Formula & Theory & Remark & Result \\
\hline
Zn(0001) coating on V-terminated V$_{3}$Si(001) & r2SCAN+rVV10 & - & work of separation 2.84 J/m²; work of adhesion (at most twice the metal's surface energy) 1.15 J/m²; contact angle 0 degrees; spacing 1.45 Å \\
P2$_{1}$3 FeSi(110) on Cmc2$_{1}$ Rb$_{2}$S$_{3}$(100) & r2SCAN+rVV10 & - & work of separation 1.37 J/m²; shortest distance across 2.18 Å; interface dipole 0.94 eV \\
I4$_{1}$/amd YSi$_{2}$(101) on I4$_{1}$/a HfGeO$_{4}$(103) & r2SCAN+rVV10 & this method failed a lab check: work of separation & work of separation 2.57 J/m² \\
P$\bar{3}$m1 SnSe$_{2}$(0001) on C2/c BiO$_{2}$(111) & r2SCAN+rVV10 & - & work of separation 0.48 J/m²; shortest distance across 1.75 Å; interface dipole -0.99 eV \\